Simulation summary

La2 Li1 Na1 S2 Se4 Sr2 (space group Amm2, No. 38) / LDA (VWN) / computed E_g 1.8 eV